DFT-r2SCAN gives V3MoSi2 (Cmmm) an electronic density of states near the Fermi level (within about 0.2 eV) of 0.779 states/eV per atom.
DFT-PBEsol gives Rh2NiAl3 (#123) an electronic density of states near the Fermi level (within about 0.2 eV) of 0.420 states/eV per atom, an intraband plasma frequency ωp (isotropic average) of 4.972 eV, a free-carrier plasma energy in the ab plane of 5.119 eV, a bare c-axis plasma frequency ωp,c of 4.663 eV, a ρ × λ (directional average) of 12.09 10⁻¹⁶ Ω m² and a resistivity–mean free path product in the basal plane of 13.12 10⁻¹⁶ Ω m².
DFT-r2SCAN gives MnIrCu2 (I4/mmm) an electronic density of states near the Fermi level (within about 0.2 eV) of 0.575 states/eV per atom, a Fermi velocity averaged over the Fermi surface of 3.822 10⁵ m/s, a degree of spin polarisation around EF of 6.53 % and a max. atomic spin moment ms of 3.843 μB.
r2SCAN+D3(BJ) gives Mg2GaSi (Amm2) an electronic density of states near the Fermi level (within about 0.2 eV) of 0.166 states/eV per atom, a Fermi velocity averaged over the Fermi surface of 9.800 10⁵ m/s, an intraband plasma frequency ωp (isotropic average) of 4.825 eV and a ρ × λ (directional average) of 22.81 10⁻¹⁶ Ω m².